Ag solute atom at the [1-10]-axis Σ3 symmetric tilt CSL boundary on the (112) plane of bcc W (one impurity atom per 0.74 nm²) was studied in r2SCAN (remark: not checked against measurements), where its solute energy at the most stable free-surface site on either side of the fracture, relative to substitutional solution in bulk W (negative = segregates) equals -2.91 eV.